Relaxed structures from a DFT study of Ga on Ag's site at the 1/2⟨110⟩ edge dislocation in Ag (Fm-3m)

They can include metastable forms and reference structures, such as a clean host or a free molecule. Learned potentials proposed many of the starting structures, and made any amorphous part.

The defect in the dipole's cell (Ag743Ga), relaxed in PBEsol with the first 500 atoms held:
744
Lattice="44.7243 0 0 0.0742 28.0606 2.4825 0 0 9.93" pbc="T T T"
Ag 2.851 1.278 0.74
Ag 5.831 1.37 0.713
Ag 8.823 1.406 0.7
Ag 11.834 1.407 0.698
Ag 14.84 1.382 0.706
Ag 21.371 8.113 0.733
Ag 38.652 0.923 0.821
Ag 41.619 1.02 0.801
Ag 44.594 1.149 0.772
Ag 2.205 8.219 0.763
Ag 18.615 8.267 0.823
Ag 4.942 8.344 0.886
Ag 15.89 8.344 0.969
Ag 7.666 8.354 1.034
Ag 10.408 8.318 1.119
Ag 13.159 8.323 1.093
Ag 7.291 3.689 1.427
Ag 10.323 3.689 1.405
Ag 13.361 3.683 1.412
Ag 16.388 3.652 1.448
Ag 1.283 3.509 1.516
Ag 19.396 3.549 1.497
Ag 4.277 3.631 1.471
Ag 28.517 10.221 1.529
Ag 31.339 10.193 1.513
Ag 34.165 10.188 1.512
Ag 36.99 10.206 1.524
Ag 39.812 10.262 1.542
Ag 34.188 3.17 1.587
Ag 37.128 3.201 1.586
Ag 40.073 3.27 1.574
Ag 43.03 3.377 1.551
Ag 25.702 10.288 1.553
Ag 22.903 10.407 1.585
Ag 42.62 10.367 1.566
Ag 0.684 10.513 1.605
Ag 20.121 10.562 1.635
Ag 39.712 17.345 1.584
Ag 3.462 10.659 1.667
Ag 6.243 10.733 1.748
Ag 17.342 10.686 1.708
Ag 42.49 17.479 1.653
Ag 0.55 17.631 1.697
Ag 3.353 17.748 1.724
Ag 6.171 17.817 1.743
Ag 14.646 17.824 1.748
Ag 9.02 10.729 1.817
Ag 11.79 10.718 1.832
Ag 14.562 10.723 1.789
Ag 8.997 17.844 1.758
Ag 11.822 17.844 1.761
Ag 8.808 5.973 2.09
Ag 11.844 5.965 2.076
Ag 14.892 5.957 2.115
Ag 17.975 5.896 2.209
Ag 5.738 5.956 2.161
Ag 41.464 5.625 2.344
Ag 23.972 5.651 2.331
Ag 44.409 5.737 2.311
Ag 21.005 5.773 2.288
Ag 2.676 5.865 2.253
Ag 38.246 19.675 2.345
Ag 29.819 5.511 2.363
Ag 32.726 5.492 2.366
Ag 35.631 5.503 2.367
Ag 38.542 5.545 2.361
Ag 26.904 5.562 2.354
Ag 35.565 12.558 2.35
Ag 38.371 12.588 2.378
Ag 41.173 12.672 2.41
Ag 43.964 12.809 2.443
Ag 7.437 27.154 2.445
Ag 10.408 27.176 2.444
Ag 13.383 27.163 2.445
Ag 2.026 12.96 2.481
Ag 18.78 12.996 2.5
Ag 4.818 13.067 2.527
Ag 40.976 19.775 2.482
Ag 40.269 26.726 2.541
Ag 43.249 26.849 2.509
Ag 1.503 26.981 2.479
Ag 4.472 27.089 2.455
Ag 7.614 13.105 2.576
Ag 10.404 13.104 2.605
Ag 13.193 13.098 2.594
Ag 15.985 13.076 2.55
Ag 43.745 19.926 2.555
Ag 1.839 20.052 2.575
Ag 4.688 20.14 2.578
Ag 7.549 20.188 2.581
Ag 10.413 20.203 2.584
Ag 13.275 20.193 2.583
Ag 37.287 26.649 2.564
Ag 1.36 1.215 3.238
Ag 4.34 1.331 3.207
Ag 7.325 1.394 3.187
Ag 10.328 1.41 3.181
Ag 13.339 1.399 3.183
Ag 16.335 1.353 3.197
Ag 31.307 7.837 3.17
Ag 34.17 7.833 3.171
Ag 25.595 7.933 3.179
Ag 28.447 7.867 3.174
Ag 37.033 7.854 3.174
Ag 39.893 7.911 3.177
Ag 22.768 8.042 3.195
Ag 42.737 8.008 3.181
Ag 0.821 8.142 3.21
Ag 36.953 14.933 3.188
Ag 39.749 14.986 3.238
Ag 37.169 0.891 3.308
Ag 40.134 0.966 3.295
Ag 43.105 1.082 3.269
Ag 19.987 8.192 3.252
Ag 3.578 8.291 3.299
Ag 42.539 15.107 3.282
Ag 0.601 15.26 3.319
Ag 17.251 8.322 3.375
Ag 6.304 8.363 3.445
Ag 3.395 15.386 3.351
Ag 6.198 15.457 3.383
Ag 9.004 15.478 3.409
Ag 11.808 15.476 3.415
Ag 14.612 15.46 3.395
Ag 0.195 22.325 3.434
Ag 3.134 22.431 3.405
Ag 6.052 22.502 3.391
Ag 8.961 22.537 3.387
Ag 11.866 22.54 3.388
Ag 14.774 22.515 3.392
Ag 14.527 8.338 3.522
Ag 41.941 22.197 3.485
Ag 9.034 8.334 3.572
Ag 11.785 8.315 3.603
Ag 38.895 22.092 3.571
Ag 5.781 3.67 3.93
Ag 8.806 3.692 3.894
Ag 11.843 3.686 3.887
Ag 14.876 3.675 3.91
Ag 41.549 3.32 4.047
Ag 44.516 3.442 4.017
Ag 2.778 3.575 3.977
Ag 17.894 3.609 3.955
Ag 27.108 10.249 4.022
Ag 29.928 10.204 4.002
Ag 32.752 10.188 3.993
Ag 35.578 10.193 3.999
Ag 38.402 10.228 4.015
Ag 24.3 10.341 4.05
Ag 41.218 10.309 4.035
Ag 38.321 17.31 4.025
Ag 35.658 3.181 4.069
Ag 38.599 3.23 4.064
Ag 44.016 10.436 4.065
Ag 21.511 10.482 4.09
Ag 2.073 10.59 4.115
Ag 41.101 17.405 4.104
Ag 18.733 10.634 4.151
Ag 4.852 10.708 4.189
Ag 15.952 10.715 4.233
Ag 43.88 17.557 4.16
Ag 1.949 17.695 4.195
Ag 4.76 17.789 4.216
Ag 7.584 17.835 4.234
Ag 10.41 17.846 4.244
Ag 13.234 17.837 4.239
Ag 43.327 24.556 4.23
Ag 1.575 24.684 4.197
Ag 4.529 24.784 4.176
Ag 7.472 24.844 4.168
Ag 10.412 24.866 4.168
Ag 13.353 24.854 4.169
Ag 7.633 10.738 4.27
Ag 10.406 10.721 4.314
Ag 13.175 10.72 4.3
Ag 40.337 24.427 4.273
Ag 16.433 5.937 4.64
Ag 7.278 5.972 4.6
Ag 10.327 5.968 4.559
Ag 13.363 5.963 4.571
Ag 19.499 5.839 4.736
Ag 4.199 5.92 4.693
Ag 28.363 5.532 4.842
Ag 31.273 5.498 4.847
Ag 34.178 5.494 4.849
Ag 37.086 5.52 4.848
Ag 25.441 5.602 4.827
Ag 40.001 5.581 4.837
Ag 22.495 5.708 4.795
Ag 42.932 5.678 4.812
Ag 1.173 5.801 4.769
Ag 34.163 12.555 4.823
Ag 36.968 12.568 4.845
Ag 39.773 12.623 4.877
Ag 42.57 12.736 4.909
Ag 0.633 12.886 4.944
Ag 39.609 19.711 4.902
Ag 2.988 27.04 4.948
Ag 5.954 27.127 4.931
Ag 14.869 27.143 4.93
Ag 8.922 27.17 4.926
Ag 11.896 27.174 4.927
Ag 3.421 13.022 4.986
Ag 17.383 13.045 5.007
Ag 6.216 13.094 5.035
Ag 42.354 19.851 5.01
Ag 38.779 26.68 5.037
Ag 41.759 26.784 5.008
Ag 44.739 26.916 4.976
Ag 9.01 13.107 5.078
Ag 11.798 13.101 5.087
Ag 14.588 13.092 5.058
Ag 0.425 19.994 5.052
Ag 3.261 20.101 5.06
Ag 6.118 20.168 5.062
Ag 8.981 20.199 5.065
Ag 11.844 20.201 5.067
Ag 14.705 20.178 5.064
Ag 44.594 1.149 5.736
Ag 2.851 1.278 5.705
Ag 5.831 1.37 5.678
Ag 8.823 1.406 5.665
Ag 11.834 1.407 5.663
Ag 14.84 1.382 5.671
Ag 29.877 7.848 5.654
Ag 32.739 7.832 5.652
Ag 35.602 7.84 5.655
Ag 27.019 7.895 5.659
Ag 38.464 7.878 5.658
Ag 24.177 7.982 5.667
Ag 41.318 7.954 5.66
Ag 21.371 8.113 5.698
Ag 44.147 8.07 5.673
Ag 2.206 8.219 5.728
Ag 38.352 14.95 5.695
Ag 41.145 15.039 5.744
Ag 38.651 0.923 5.786
Ag 41.619 1.02 5.766
Ag 18.615 8.267 5.788
Ag 43.932 15.184 5.784
Ag 1.997 15.329 5.818
Ag 4.796 15.429 5.849
Ag 4.942 8.344 5.851
Ag 15.89 8.344 5.934
Ag 16.013 15.44 5.86
Ag 7.601 15.472 5.88
Ag 10.407 15.479 5.898
Ag 13.21 15.471 5.89
Ag 43.437 22.262 5.939
Ag 1.668 22.382 5.9
Ag 4.594 22.471 5.879
Ag 7.507 22.523 5.871
Ag 10.414 22.542 5.87
Ag 13.32 22.531 5.872
Ag 7.666 8.354 5.999
Ag 40.428 22.137 6.005
Ag 10.408 8.318 6.084
Ag 13.159 8.323 6.058
Ag 4.277 3.631 6.436
Ag 7.291 3.689 6.392
Ag 10.324 3.689 6.37
Ag 13.361 3.683 6.378
Ag 16.388 3.652 6.413
Ag 40.073 3.27 6.54
Ag 43.03 3.377 6.516
Ag 1.283 3.509 6.481
Ag 19.396 3.549 6.462
Ag 28.517 10.221 6.494
Ag 31.34 10.193 6.478
Ag 34.165 10.188 6.477
Ag 36.99 10.206 6.489
Ag 25.702 10.289 6.518
Ag 39.812 10.262 6.507
Ag 42.62 10.367 6.531
Ag 39.712 17.345 6.549
Ag 34.188 3.17 6.552
Ag 37.128 3.201 6.55
Ag 22.903 10.407 6.55
Ag 0.684 10.512 6.57
Ag 20.121 10.562 6.6
Ag 3.462 10.659 6.632
Ag 42.49 17.479 6.618
Ag 8.942 24.859 6.65
Ag 6.243 10.733 6.713
Ag 17.343 10.687 6.673
Ag 0.55 17.631 6.662
Ag 3.353 17.748 6.689
Ag 6.171 17.817 6.708
Ag 8.997 17.844 6.723
Ag 11.822 17.844 6.725
Ag 14.646 17.824 6.713
Ag 41.834 24.489 6.733
Ag 0.092 24.622 6.695
Ag 3.054 24.738 6.667
Ag 6.001 24.819 6.653
Ag 14.825 24.834 6.654
Ag 11.883 24.864 6.651
Ag 9.02 10.73 6.781
Ag 11.79 10.718 6.797
Ag 14.563 10.723 6.754
Ag 38.835 24.379 6.779
Ag 11.843 5.965 7.041
Ag 5.738 5.956 7.126
Ag 8.807 5.973 7.055
Ag 14.893 5.957 7.08
Ag 2.676 5.865 7.218
Ag 17.974 5.896 7.174
Ag 29.819 5.511 7.328
Ag 32.726 5.492 7.331
Ag 35.631 5.503 7.332
Ag 38.542 5.546 7.326
Ag 26.904 5.562 7.319
Ag 41.464 5.625 7.309
Ag 23.972 5.651 7.296
Ag 44.409 5.737 7.276
Ag 21.005 5.773 7.252
Ag 35.565 12.558 7.314
Ag 38.371 12.589 7.343
Ag 38.246 19.675 7.31
Ag 41.173 12.673 7.375
Ag 43.964 12.809 7.408
Ag 2.026 12.96 7.446
Ag 40.976 19.775 7.447
Ag 1.503 26.981 7.444
Ag 4.472 27.089 7.42
Ag 7.437 27.154 7.41
Ag 10.408 27.176 7.409
Ag 13.383 27.163 7.411
Ag 18.78 12.996 7.465
Ag 4.818 13.067 7.492
Ag 7.614 13.105 7.541
Ag 15.985 13.076 7.515
Ag 43.745 19.926 7.52
Ag 1.839 20.052 7.54
Ag 4.688 20.14 7.543
Ag 7.549 20.188 7.546
Ag 10.413 20.203 7.549
Ag 13.275 20.193 7.548
Ag 37.287 26.649 7.529
Ag 40.269 26.726 7.506
Ag 43.249 26.849 7.474
Ag 10.404 13.104 7.57
Ag 13.192 13.098 7.559
Ag 10.327 1.41 8.146
Ag 13.339 1.398 8.148
Ag 31.307 7.837 8.135
Ag 34.17 7.833 8.136
Ag 25.595 7.933 8.144
Ag 28.447 7.867 8.139
Ag 37.033 7.854 8.139
Ag 39.893 7.911 8.141
Ag 42.737 8.008 8.146
Ag 43.105 1.082 8.234
Ag 1.36 1.215 8.203
Ag 4.34 1.331 8.172
Ag 7.325 1.394 8.152
Ag 16.335 1.353 8.162
Ag 22.768 8.043 8.16
Ag 0.821 8.142 8.175
Ag 19.987 8.192 8.217
Ag 36.954 14.932 8.153
Ag 39.749 14.986 8.203
Ag 42.539 15.107 8.247
Ag 37.169 0.891 8.273
Ag 40.134 0.966 8.26
Ag 3.578 8.291 8.264
Ag 17.251 8.322 8.34
Ag 0.601 15.26 8.284
Ag 3.395 15.386 8.316
Ag 6.198 15.457 8.348
Ag 6.304 8.363 8.41
Ag 9.004 15.478 8.374
Ag 11.808 15.476 8.38
Ag 14.612 15.46 8.36
Ag 41.941 22.198 8.45
Ag 0.196 22.325 8.399
Ag 3.134 22.43 8.37
Ag 6.052 22.502 8.356
Ag 8.961 22.537 8.352
Ag 11.866 22.54 8.353
Ag 14.774 22.515 8.357
Ag 9.034 8.333 8.537
Ag 14.527 8.338 8.487
Ag 38.895 22.092 8.536
Ag 11.785 8.315 8.568
Ag 2.778 3.575 8.942
Ag 17.894 3.609 8.92
Ag 5.782 3.67 8.895
Ag 8.805 3.692 8.86
Ag 11.843 3.686 8.852
Ag 14.877 3.675 8.874
Ag 35.658 3.181 9.034
Ag 38.599 3.23 9.029
Ag 41.55 3.319 9.012
Ag 44.516 3.442 8.982
Ag 27.108 10.249 8.987
Ag 29.928 10.204 8.967
Ag 32.752 10.188 8.958
Ag 35.578 10.193 8.964
Ag 38.402 10.228 8.98
Ag 24.3 10.341 9.015
Ag 41.218 10.309 9
Ag 44.016 10.436 9.03
Ag 38.321 17.309 8.989
Ag 21.51 10.483 9.055
Ag 2.073 10.59 9.08
Ag 18.732 10.634 9.116
Ag 41.101 17.405 9.068
Ag 43.88 17.557 9.124
Ag 4.529 24.783 9.141
Ag 7.472 24.844 9.133
Ag 10.413 24.866 9.133
Ag 13.353 24.854 9.134
Ag 4.852 10.708 9.154
Ag 7.633 10.737 9.235
Ag 15.952 10.715 9.198
Ag 1.949 17.695 9.159
Ag 4.761 17.789 9.18
Ag 7.584 17.835 9.198
Ag 10.41 17.847 9.208
Ag 13.234 17.837 9.203
Ag 40.337 24.427 9.238
Ag 43.327 24.556 9.195
Ag 1.575 24.684 9.162
Ag 10.405 10.721 9.279
Ag 13.175 10.721 9.265
Ag 10.328 5.968 9.524
Ag 13.363 5.963 9.535
Ag 16.434 5.937 9.606
Ag 7.278 5.973 9.566
Ag 1.173 5.801 9.734
Ag 19.5 5.839 9.701
Ag 4.199 5.92 9.658
Ag 28.363 5.532 9.807
Ag 31.273 5.498 9.812
Ag 34.178 5.494 9.814
Ag 37.086 5.52 9.813
Ag 25.441 5.602 9.792
Ag 40.001 5.581 9.802
Ag 22.495 5.708 9.76
Ag 42.932 5.678 9.777
Ag 34.163 12.555 9.788
Ag 36.968 12.568 9.81
Ag 39.773 12.623 9.842
Ag 42.57 12.736 9.874
Ag 0.633 12.886 9.909
Ag 39.609 19.711 9.866
Ag 44.739 26.916 9.94
Ag 2.988 27.04 9.912
Ag 5.954 27.127 9.895
Ag 14.869 27.143 9.894
Ag 8.921 27.17 9.89
Ag 11.896 27.174 9.892
Ag 3.421 13.022 9.951
Ag 17.383 13.045 9.972
Ag 6.216 13.094 10
Ag 9.01 13.106 10.043
Ag 14.588 13.092 10.023
Ag 42.354 19.851 9.974
Ag 0.425 19.994 10.016
Ag 3.261 20.101 10.024
Ag 6.118 20.168 10.026
Ag 8.981 20.199 10.029
Ag 11.844 20.201 10.031
Ag 14.705 20.178 10.028
Ag 38.779 26.68 10.001
Ag 41.759 26.784 9.972
Ag 11.798 13.101 10.052
Ag 29.877 7.848 10.619
Ag 32.739 7.832 10.617
Ag 35.602 7.84 10.62
Ag 27.019 7.895 10.624
Ag 38.464 7.878 10.623
Ag 24.177 7.982 10.632
Ag 41.318 7.954 10.625
Ag 44.147 8.07 10.638
Ag 38.352 14.95 10.66
Ag 41.145 15.039 10.708
Ag 43.932 15.184 10.748
Ag 1.997 15.329 10.782
Ag 4.796 15.429 10.813
Ag 16.014 15.439 10.824
Ag 7.601 15.472 10.844
Ag 4.595 22.471 10.843
Ag 7.507 22.523 10.835
Ag 10.414 22.542 10.834
Ag 13.32 22.531 10.836
Ag 10.406 15.479 10.862
Ag 13.21 15.471 10.854
Ag 43.437 22.262 10.903
Ag 1.668 22.382 10.864
Ag 40.428 22.137 10.969
Ag 3.054 24.739 11.631
Ag 6.002 24.819 11.617
Ag 14.825 24.834 11.618
Ag 8.943 24.859 11.614
Ag 11.883 24.864 11.615
Ag 38.835 24.379 11.743
Ag 41.834 24.489 11.697
Ag 0.092 24.622 11.659
Ag 17.829 1.309 0.728
Ag 26.768 0.942 0.815
Ag 29.734 0.878 0.825
Ag 32.714 0.861 0.829
Ag 35.687 0.871 0.828
Ag 23.798 1.049 0.793
Ag 20.814 1.186 0.761
Ag 22.386 3.411 1.539
Ag 28.303 3.214 1.582
Ag 31.245 3.174 1.585
Ag 25.353 3.293 1.568
Ag 25.833 17.385 1.586
Ag 23.048 17.503 1.647
Ag 20.265 17.662 1.693
Ag 17.463 17.768 1.724
Ag 30.018 19.702 2.206
Ag 32.77 19.717 2.151
Ag 35.519 19.689 2.207
Ag 32.761 12.555 2.338
Ag 27.155 12.614 2.384
Ag 29.956 12.571 2.352
Ag 24.358 12.708 2.421
Ag 27.276 19.77 2.363
Ag 21.569 12.852 2.458
Ag 24.539 19.78 2.465
Ag 21.788 19.957 2.547
Ag 25.292 26.746 2.534
Ag 22.309 26.882 2.5
Ag 19.328 27.015 2.47
Ag 16.355 27.112 2.451
Ag 18.977 20.079 2.571
Ag 16.133 20.156 2.578
Ag 31.283 26.635 2.575
Ag 34.291 26.626 2.574
Ag 28.274 26.657 2.56
Ag 19.322 1.252 3.226
Ag 31.373 14.932 3.153
Ag 34.161 14.927 3.152
Ag 25.788 15.019 3.242
Ag 28.58 14.955 3.191
Ag 28.25 0.902 3.304
Ag 31.22 0.861 3.307
Ag 34.2 0.86 3.311
Ag 25.286 0.988 3.288
Ag 22.309 1.115 3.259
Ag 23.001 15.145 3.288
Ag 20.212 15.296 3.323
Ag 17.415 15.407 3.359
Ag 20.627 22.358 3.43
Ag 17.692 22.456 3.403
Ag 23.592 22.219 3.478
Ga 26.664 22.15 3.572
Ag 29.78 22.062 3.67
Ag 32.79 22.067 3.682
Ag 35.822 22.059 3.654
Ag 32.772 17.313 3.921
Ag 35.542 17.299 3.95
Ag 23.873 3.348 4.037
Ag 20.894 3.48 4.002
Ag 27.219 17.349 4.023
Ag 30.002 17.305 3.951
Ag 26.83 3.249 4.059
Ag 29.775 3.189 4.066
Ag 32.716 3.167 4.068
Ag 24.445 17.444 4.106
Ag 21.663 17.591 4.156
Ag 18.868 17.723 4.192
Ag 16.056 17.801 4.219
Ag 22.229 24.587 4.224
Ag 19.255 24.716 4.19
Ag 16.298 24.805 4.175
Ag 28.22 24.331 4.304
Ag 34.302 24.344 4.348
Ag 25.228 24.427 4.255
Ag 37.329 24.351 4.319
Ag 31.269 24.35 4.352
Ag 31.403 19.713 4.649
Ag 34.152 19.707 4.648
Ag 28.555 12.585 4.85
Ag 31.359 12.56 4.825
Ag 28.676 19.668 4.76
Ag 36.886 19.672 4.753
Ag 25.755 12.653 4.885
Ag 22.963 12.776 4.922
Ag 25.946 19.792 4.872
Ag 17.841 27.069 4.942
Ag 20.175 12.929 4.96
Ag 23.189 19.878 5.005
Ag 20.395 20.025 5.046
Ag 29.764 26.63 5.045
Ag 26.784 26.689 5.026
Ag 23.808 26.806 4.996
Ag 20.819 26.951 4.967
Ag 17.559 20.123 5.058
Ag 32.785 26.626 5.058
Ag 35.792 26.632 5.054
Ag 32.767 14.93 5.631
Ag 35.556 14.927 5.649
Ag 20.816 1.186 5.725
Ag 17.829 1.309 5.692
Ag 29.978 14.936 5.652
Ag 27.184 14.978 5.696
Ag 24.394 15.076 5.748
Ag 26.769 0.943 5.782
Ag 29.738 0.882 5.791
Ag 32.71 0.857 5.792
Ag 35.686 0.871 5.793
Ag 23.797 1.051 5.758
Ag 21.606 15.222 5.788
Ag 18.814 15.359 5.823
Ag 22.12 22.296 5.936
Ag 19.161 22.412 5.898
Ag 16.233 22.49 5.878
Ag 25.142 22.179 5.999
Ag 28.207 22.075 6.101
Ag 37.354 22.066 6.101
Ag 31.267 22.068 6.165
Ag 34.297 22.061 6.158
Ag 31.385 17.315 6.413
Ag 34.155 17.308 6.411
Ag 28.304 3.214 6.547
Ag 25.354 3.293 6.533
Ag 22.386 3.412 6.504
Ag 28.612 17.31 6.469
Ag 36.93 17.295 6.466
Ag 25.832 17.387 6.54
Ag 31.247 3.175 6.55
Ag 23.054 17.513 6.617
Ag 20.268 17.664 6.658
Ag 17.464 17.768 6.688
Ag 23.727 24.52 6.724
Ag 20.738 24.656 6.687
Ag 17.775 24.766 6.664
Ag 29.741 24.349 6.814
Ag 32.785 24.346 6.834
Ag 35.817 24.341 6.82
Ag 26.733 24.407 6.788
Ag 32.773 19.716 7.118
Ag 30.024 19.704 7.178
Ag 35.52 19.689 7.173
Ag 27.155 12.613 7.349
Ag 29.957 12.569 7.318
Ag 32.76 12.557 7.304
Ag 27.296 19.697 7.304
Ag 24.358 12.708 7.386
Ag 21.569 12.852 7.423
Ag 24.571 19.812 7.432
Ag 19.328 27.015 7.436
Ag 16.355 27.112 7.416
Ag 21.799 19.959 7.513
Ag 18.981 20.08 7.535
Ag 16.133 20.155 7.543
Ag 31.274 26.628 7.533
Ag 34.29 26.625 7.539
Ag 28.281 26.667 7.527
Ag 25.294 26.753 7.5
Ag 22.311 26.882 7.463
Ag 31.371 14.936 8.12
Ag 34.161 14.928 8.118
Ag 22.307 1.117 8.225
Ag 19.322 1.252 8.191
Ag 25.789 15.018 8.204
Ag 28.581 14.95 8.156
Ag 28.252 0.904 8.271
Ag 31.225 0.867 8.275
Ag 34.2 0.86 8.275
Ag 25.284 0.99 8.255
Ag 22.999 15.143 8.251
Ag 20.211 15.296 8.287
Ag 17.414 15.406 8.323
Ag 23.62 22.231 8.446
Ag 20.634 22.357 8.395
Ag 17.693 22.455 8.368
Ag 26.673 22.114 8.549
Ag 29.74 22.075 8.628
Ag 32.781 22.066 8.647
Ag 35.821 22.059 8.619
Ag 29.996 17.317 8.92
Ag 32.768 17.315 8.887
Ag 35.541 17.299 8.914
Ag 26.83 3.249 9.024
Ag 29.775 3.19 9.032
Ag 32.718 3.169 9.034
Ag 23.873 3.349 9.002
Ag 20.894 3.48 8.967
Ag 27.221 17.336 8.989
Ag 24.442 17.437 9.064
Ag 21.661 17.591 9.121
Ag 16.298 24.805 9.139
Ag 18.866 17.721 9.156
Ag 16.055 17.801 9.184
Ag 25.223 24.45 9.235
Ag 22.227 24.588 9.183
Ag 19.254 24.715 9.156
Ag 31.265 24.35 9.308
Ag 34.302 24.343 9.314
Ag 28.239 24.372 9.289
Ag 37.329 24.351 9.284
Ag 31.393 19.716 9.614
Ag 34.147 19.708 9.614
Ag 28.649 19.704 9.722
Ag 36.885 19.672 9.718
Ag 28.555 12.587 9.816
Ag 31.358 12.562 9.791
Ag 25.756 12.654 9.85
Ag 22.963 12.775 9.887
Ag 20.174 12.927 9.925
Ag 25.929 19.732 9.861
Ag 20.818 26.951 9.931
Ag 17.841 27.069 9.906
Ag 23.185 19.882 9.961
Ag 20.391 20.023 10.009
Ag 17.558 20.122 10.021
Ag 29.778 26.646 10.016
Ag 32.783 26.625 10.021
Ag 35.792 26.632 10.018
Ag 26.784 26.699 9.997
Ag 23.801 26.814 9.964
Ag 29.975 14.946 10.618
Ag 32.766 14.931 10.596
Ag 35.556 14.926 10.614
Ag 27.185 14.982 10.664
Ag 24.395 15.075 10.712
Ag 21.605 15.217 10.752
Ag 18.814 15.359 10.788
Ag 16.232 22.49 10.843
Ag 22.115 22.292 10.897
Ag 19.16 22.41 10.86
Ag 25.13 22.157 10.981
Ag 28.219 22.104 11.094
Ag 31.27 22.069 11.124
Ag 34.298 22.062 11.12
Ag 37.355 22.065 11.065
Ag 28.601 17.338 11.438
Ag 31.383 17.315 11.377
Ag 34.155 17.307 11.376
Ag 36.93 17.295 11.431
Ag 17.774 24.765 11.628
Ag 26.718 24.393 11.739
Ag 23.714 24.516 11.686
Ag 20.738 24.655 11.651
Ag 32.786 24.347 11.799
Ag 35.818 24.341 11.784
Ag 29.766 24.362 11.786
